DFT results

| Crystal | System | Method | Remark | Result |
|---|---|---|---|---|
| amorphous mixed oxide of indium, gallium and zinc in the atomic proportions 1:1:4 | O atom (of those within 4 Å) whose 1s level changes most at an O vacancy (charge +2) | LAK with a full core hole on r²SCAN geometries | such values missed their lab check; a learned potential made the glass; some sites include a lasting rearrangement of the glass | first-moment (centroid) shift ΔE of the O K-edge absorption versus the same atom in the defect-free host, mean for 16 sites -0.18 eV; O K-edge XANES centroid shift vs. the same atom without the defect (min of 16 sites) -0.83 eV; O K-edge XAS center-of-mass shift relative to the same atom with no defect (top of the range over 16 sites) 0.18 eV; standard deviation (1σ) of the O K-edge absorption centroid shift over 16 sites 0.27 eV; shift of the centroid of the O K-edge absorption (relative to the same atom without the defect, mean over the 4 sites where it's bonded to 1 In, 1 Ga and 1 Zn) -0.04 eV; shift of the centroid of the O K-edge absorption (relative to the same atom without the defect, mean over the 3 sites where it's bonded to 4 Zn) -0.13 eV |
| amorphous oxide of In and Zn in the atomic ratio 1:1 | O atom (of those within 4 Å) whose 1s level changes most at an O vacancy (charge 0) | LAK with a full core hole on r²SCAN geometries | such values missed their lab check; a learned potential made the glass; some sites may ionize in a larger cell; some sites aren't minima in HSE06; some sites include a lasting rearrangement of the glass | first-moment (centroid) shift ΔE of the O K-edge absorption versus the same atom in the defect-free host, mean for 15 sites -0.06 eV; O K-edge XANES centroid shift vs. the same atom without the defect (min of 15 sites) -0.25 eV; O K-edge XAS center-of-mass shift relative to the same atom with no defect (top of the range over 15 sites) 0.35 eV; standard deviation (1σ) of the O K-edge absorption centroid shift over 15 sites 0.18 eV; mean O K-edge XAS centroid shift for the 5 sites bonded to 2 In and 2 Zn, relative to the same atom in the defect-free structure -0.11 eV; mean O K-edge XAS centroid shift for the 5 sites bonded to 1 In and 3 Zn, relative to the same atom in the defect-free structure -0.12 eV |
| amorphous In-Ga-Zn oxide (In:Ga:Zn = 5:1:6) | O atom (of those within 4 Å) whose 1s level changes most at an O vacancy (charge +2) | r²SCAN with a full core hole | such values missed their lab check; a learned potential made the glass; some sites aren't minima in HSE06; some sites include a lasting rearrangement of the glass | first-moment (centroid) shift ΔE of the O K-edge absorption versus the same atom in the defect-free host, mean for 16 sites -0.08 eV; O K-edge XANES centroid shift vs. the same atom without the defect (min of 16 sites) -0.41 eV; O K-edge XAS center-of-mass shift relative to the same atom with no defect (top of the range over 16 sites) 0.20 eV; standard deviation (1σ) of the O K-edge absorption centroid shift over 16 sites 0.19 eV |
| amorphous mixed oxide of indium, gallium and zinc in the atomic proportions 1:2:1 | O atom (of those within 4 Å) whose 1s level changes most at an O vacancy (charge 0) | r²SCAN with a full core hole | such values missed their lab check; a learned potential made the glass; some sites include a lasting rearrangement of the glass | first-moment (centroid) shift ΔE of the O K-edge absorption versus the same atom in the defect-free host, mean for 16 sites 0.00 eV; O K-edge XANES centroid shift vs. the same atom without the defect (min of 16 sites) -0.37 eV; O K-edge XAS center-of-mass shift relative to the same atom with no defect (top of the range over 16 sites) 0.75 eV; standard deviation (1σ) of the O K-edge absorption centroid shift over 16 sites 0.26 eV; mean O K-edge XAS centroid shift for the 4 sites bonded to 2 Ga and 1 Zn, relative to the same atom in the defect-free structure -0.12 eV; shift of the centroid of the O K-edge absorption (relative to the same atom without the defect, mean over the 4 sites where it's bonded to 1 In, 1 Ga and 1 Zn) 0.25 eV |
| amorphous InGaZnO4 of low density (5.24 g/cm³) | O atom (of those within 4 Å) whose 1s level changes most at an O vacancy (charge +2) | LAK with a full core hole on r²SCAN geometries | such values missed their lab check; a learned potential made the glass; most sites include a lasting rearrangement of the glass | first-moment (centroid) shift ΔE of the O K-edge absorption versus the same atom in the defect-free host, mean for 16 sites -0.17 eV; O K-edge XANES centroid shift vs. the same atom without the defect (min of 16 sites) -0.54 eV; O K-edge XAS center-of-mass shift relative to the same atom with no defect (top of the range over 16 sites) 0.14 eV; standard deviation (1σ) of the O K-edge absorption centroid shift over 16 sites 0.20 eV |
| amorphous mixed oxide of indium, gallium and zinc in the atomic proportions 10:1:1 | O atom (of those within 4 Å) whose 1s level changes most at an O vacancy (charge +2) | LAK with a full core hole on r²SCAN geometries | such values missed their lab check; a learned potential made the glass; some sites aren't minima in HSE06; some sites include a lasting rearrangement of the glass | first-moment (centroid) shift ΔE of the O K-edge absorption versus the same atom in the defect-free host, mean for 16 sites -0.17 eV; O K-edge XANES centroid shift vs. the same atom without the defect (min of 16 sites) -0.89 eV; O K-edge XAS center-of-mass shift relative to the same atom with no defect (top of the range over 16 sites) 0.44 eV; standard deviation (1σ) of the O K-edge absorption centroid shift over 16 sites 0.33 eV; mean O K-edge XAS centroid shift for the 3 sites bonded to 3 In and 1 Zn, relative to the same atom in the defect-free structure -0.56 eV; shift of the centroid of the O K-edge absorption (relative to the same atom without the defect, mean over the 6 sites where it's bonded to 4 In) 0.00 eV |
| amorphous In-Ga-Zn oxide (In:Ga:Zn = 5:1:3) | O atom (of those within 4 Å) whose 1s level changes most at an O vacancy (charge 0) | r²SCAN with half a core hole | such values missed their lab check; a learned potential made the glass; some sites may ionize in a larger cell; some sites aren't minima in HSE06 | first-moment (centroid) shift ΔE of the O K-edge absorption versus the same atom in the defect-free host, mean for 15 sites -0.13 eV; O K-edge XANES centroid shift vs. the same atom without the defect (min of 15 sites) -0.54 eV; O K-edge XAS center-of-mass shift relative to the same atom with no defect (top of the range over 15 sites) 0.07 eV; standard deviation (1σ) of the O K-edge absorption centroid shift over 15 sites 0.21 eV |
| amorphous In-Ga-Zn oxide (In:Ga:Zn = 4:2:3) | O atom (of those within 4 Å) whose 1s level changes most at an O vacancy (charge +2) | r²SCAN with a full core hole | such values missed their lab check; a learned potential made the glass; some sites aren't minima in HSE06; some sites include a lasting rearrangement of the glass | first-moment (centroid) shift ΔE of the O K-edge absorption versus the same atom in the defect-free host, mean for 16 sites -0.09 eV; O K-edge XANES centroid shift vs. the same atom without the defect (min of 16 sites) -0.50 eV; O K-edge XAS center-of-mass shift relative to the same atom with no defect (top of the range over 16 sites) 0.39 eV; standard deviation (1σ) of the O K-edge absorption centroid shift over 16 sites 0.20 eV |